Calculated properties

According to PBEsol on r²SCAN geometries, interstitial O (1.7 Å into the monoclinic HfO2(010) from the electrode's outer plane; nearest its centre are O at 0.0 Å, Ti at 1.9 Å and Hf at 2.0 Å) in a stack of m-HfO₂(010) with TiN(001) top and bottom electrodes and 3.7 additional O atoms per nm² (remark: atoms' shifts narrowly missed their lab check; one small model of the interface; includes a wider rearrangement of the stack) has an initial-state Hf 4f binding-energy shift caused by the defect (one atom 3.6 Å from the defect's centre) of -0.03 eV and an initial-state N 1s binding-energy shift caused by the defect (one atom 3.6 Å from the defect's centre) of -0.05 eV.